First-principles data

Calculations on Mn8Ga2Al7Sn (P4/nmm) (transition: Néel) with r2SCAN yield a local magnetic moment ratio m_disordered/m_ordered of 102 %.